formula  symmetry  system  theory  remark  result
Al3Co3Ti2  R-3m, no. 166  -  BEEF-vdW  -  atomic volume 13.5 Å3/atom
Sc2HfO  P63/mmc  -  PBEsol  -  atomic volume 16.6 Å3/atom
Co2GePdSi2  P4/mmm, no. 123  -  MACE-MPA-0 (machine-learned potential)  doubtful: it relaxed to a cell whose proportions differ from the given one's by over 8%  formation energy from the elements -0.24 eV per atom
TiV4Cr  F-43m  on the lattice of TiV4W  r2SCAN  doubtful  D(E) averaged from about 0.2 eV below to about 0.2 eV above EF 1.159 states/eV per atom; degree of spin polarisation around EF -12.79 %; largest atomic spin magnetic moment 2.795 μ_B
CaCu2SiTe4  I-42m, no. 121  -  PBEsol  -  minimum optical phonon frequency ω_min at the Γ point (imaginary modes negative) 12.14 1/cm
CdPbAsSb  I212121  -  LDA  doubtful: it includes the strain energy of another functional's geometry  formation energy from the elements 0.14 eV per atom
ordered Mg0.5Zn0.5Se  P3m1, no. 156  +1.5% strain applied along the [0001] axis  r2SCAN  -  calculated energy gap 2.19 eV
S4Se2V2W  P3m1, no. 156  -  rev-vdW-DF2  -  calculated energy gap 0.00 eV
AlInPSb  Pmc21, no. 26  -  PBEsol  -  formation energy from the elements -0.18 eV per atom
NiO4V  P2/c, no. 13  P = 3 GPa  WC  -  net spin moment 0.17 μB/atom
HgPbSe  P4/nmm, no. 129  -  PBEsol  -  density 9.811 g/cm³; ⟨dNN⟩ 2.928 angstrom; unit-cell parameter a 4.278 angstrom; ⟨d⟩ from the Pb site to its 6 NNs 3.036 angstrom
LaCuGa3  I4mm  -1% uniaxial strain along [110]  TPSS  -  D(E) averaged from about 0.2 eV below to about 0.2 eV above EF 0.311 states/eV per atom
C5Nb2Si2V  P3m1, no. 156  -  r2SCAN  -  D(E) averaged from about 0.2 eV below to about 0.2 eV above EF 0.526 states/eV per atom
diiron silicide (Fe2Si)  P-3m1, no. 164  +1% (0001) biaxial strain  PBEsol  -  strain energy per atom 3.378 meV/atom; ⟨σ∥⟩ (tension positive) 5.316 GPa
FeRhNi4  Amm2  +2% biaxial strain in the (001) plane  PBEsol  -  atomic volume 11.4 Å3/atom
C5Ge4W  R3m, no. 160  -  r2SCAN  -  D(E) averaged from about 0.2 eV below to about 0.2 eV above EF 0.136 states/eV per atom
AlLaOSi  P63mc, no. 186  P = 5 GPa  r2SCAN0  -  calculated Eg (direct) 2.418 eV
C2GaW3  P63/mmc, no. 194  -  PET-OMat-S (machine-learned potential)  -  bulk modulus B0 223 GPa
CoPt7  Fm-3m, no. 225  -  MEAM (force field)  -  polycrystalline longitudinal sound velocity 4.244 km s⁻¹; transverse sound velocity vt of the polycrystalline aggregate 1.865 km s⁻¹; θD from the mean sound velocity 255.8 K
Ba3Se6Ta  C2/m, no. 12  -  HSE06  doubtful: it includes the strain energy of another functional's geometry  formation energy from the elements -1.50 eV per atom
TaNbPdS6  Cm  -  r2SCAN+rVV10  -  D(E) averaged from about 0.2 eV below to about 0.2 eV above EF 0.121 states/eV per atom
Al3CoNi  Imm2, no. 44  +0.5% (100) biaxial strain  r2SCAN  -  largest Co–ligand distance in the first coordination shell 2.442 angstrom; out-of-plane strain ε⊥ for the (100) orientation -0.346 %
Ca4La4Sb3As  Amm2  on the lattice of Ba4La4Sb3As  HSE06  -  calculated energy gap 0.00 eV
CrSb2Zr6  P-62m, no. 189  -  PBEsol+DMFT  -  max. long-lived d moment (PM state) 0.471 μ_B; maximum equal-time d-shell moment 2.093 μ_B; quasiparticle mass renormalization 1.085
dithallium telluride (Tl2Te)  P-3m1, no. 164  -  HSE06  -  calculated energy gap 0.40 eV
Sn3SSe5  Cm  -  MGGAC  doubtful  directionally averaged hole effective mass (harmonic mean) 0.488 m_0
Zn3Hg5S8  Pm  on the lattice of Zn3Cd5S8  HSE06  -  calculated energy gap 1.25 eV
NbO6Ti2  P312, no. 149  -  PBEsol  -  atomic volume 10.6 Å3/atom
lithia (Li2O)  Pnma, no. 62  P = 8 GPa  r2SCAN  doubtful: two programs disagree under PBEsol  electron effective mass 0.96 m_0
CoPt5Si3  I-4m2  -  r2SCAN  -  formation energy from the elements -0.69 eV per atom
CoGa8Ni3Sc4  Cm, no. 8  -  r2SCAN  -  atomic volume 15.3 Å3/atom
CuHfIr  Cmcm, no. 63  -  r2SCAN+rVV10  -  calculated energy gap 0.00 eV